Simulation summary

We ran HISS on a (010) surface slab of Mg3In2Ga (about 14 Å thick ({110} on the underlying tetragonal axes), with Ge for the outermost Ga) and found that its calculated Eg is 0.00 eV.